Computed values

one monolayer of Pb2SSe in the SnS structure type, oriented with Pb,S above and Pb,Se below, structural relaxation initialized in a polar state by r2SCAN+rVV10 (remark: not checked against measurements) => length of the armchair lattice vector 4.316 angstrom, length of the zigzag lattice vector 4.281 angstrom, distance between the top and bottom atomic planes 2.85 angstrom, in-plane polar displacement of the cations along the armchair (AC) direction 0.126 angstrom, 2D polarisation P∥ parallel to the layer 97 pC/m, vacuum-to-vacuum electrostatic potential step (top minus bottom) 0.093 V
bare Au(111), ordered monolayer of the carboxylic acid C7HF5O2 (R-COOH → RCOO* + ½ H2, R = pentafluorophenyl), 3.43 molecules per nm², 2 per cell by rev-vdW-DF2 (remark: this kind of calculation missed its lab check; such changes were mostly too negative; without the herringbone reconstruction) => coating-induced work function change 0.83 eV
SiO2/strained-Si0.75Ge0.25(001) (in-plane lattice constant of Si), Si atom (bonded to 2 Si at 2.34 to 2.36 Å and 1 Ge at 2.49 Å; 2.1 Å from the defect's centre; 7.8 Å into the Si0.75Ge0.25 from the interface) at a Si vacancy (charge -1; spin moment 1 μB; 8.9 Å into the Si0.75Ge0.25 from the interface) in a stack by PBEsol ΔSCF on HSE06 geometries (remark: atoms' shifts narrowly missed their lab check; one small model of the interface; the alloy is an ordered stand-in; the mean of any spin-split line; the frozen core made Si's shifts 12% too large in test molecules) => defect-induced shift in the Si 2p binding energy of the same atom -0.53 eV
lead zirconium titanium oxide Pb2ZrTiO6 [#160], Au interstitial, chemical potentials referenced to the elemental phases by rev-vdW-DF2 with HSE06 band edges (remark: a lower state may be missing; not checked against measurements) => formation energy with the Fermi level at midgap 3.56 eV, energetically most favorable charge state, Fermi level halfway between VBM and CBM 1 e
amorphous 3:2:1 indium-gallium-zinc oxide, In atom (with a share of the trapped electrons; neighbours O at 2.09, 2.10, 2.22 and 2.22 Å; nearest metal Ga at 2.70 Å; 3.15 Å from the defect) at interstitial H (charge -1; as a hydroxyl; nearest metals Ga at 2.3 Å, In at 2.3 Å, In at 2.6 Å, In at 2.9 Å and Ga at 2.9 Å) by r²SCAN (remark: not checked against measurements; a learned potential made the glass; it may ionize in a larger cell; metals trap two of the electrons, and in HSE06 such forms are almost never as stable as charge +1; without the cell's charged background, about 0.2 eV higher per unit of positive charge; with the core hole its sign may differ) => initial-state chemical shift of the In 1s binding energy from its mean in the defect-free film -0.15 eV, In 1s binding energy shift in the initial-state approximation, relative to the same atom without the defect -0.04 eV
COOH adsorbed on the (211) face of iridium already covered with 1.6 cyclopentadienyl ligands per square nanometer, in-plane cell area 1.82 nm² by r2SCAN+rVV10//rev-vdW-DF2 (remark: the same calculation in rev-vdW-DF2 missed its lab check on clean surfaces; the clean surface's cell may differ in width) => ΔΔE_ads vs. clean surface (positive = weaker binding) -0.06 eV
wurtzite AlN [P63mc], Ge on Al's site next to a vacancy of Al, charge -1, spin 1/2, about Cs symmetry, nucleus: N with 4 Al at 1.88 to 1.93 Å, 2.86 Å from the atom with the most spin, mean of 2 alike by r2SCAN on HSE06 geometries => ¹⁴N nuclear quadrupole coupling constant 0.11 MHz, atomic spin population (Voronoi partitioning) 0.038 electrons
GaAs(110) (clean surface), surface As atom (bonded to 2 Ga, and to O of the adsorbate; 1.3 Å above the adsorbate-free surface's top heavy atom) beside intact adsorbed O3, coverage = 0.74/nm2 by r2SCAN ΔSCF on r2SCAN+rVV10 geometries (remark: its lab check passed, but had no case like this; at best metastable, as a reacted form is lower; a bond of the surface opens) => arsenic 3d5/2 core-electron binding energy shift (ΔCEBE) from the same level in the substrate 0.73 eV, initial-state As 3d5/2 chemical shift referenced to the substrate signal 0.40 eV, screening component of the substrate-referenced arsenic 3d5/2 binding-energy shift 0.33 eV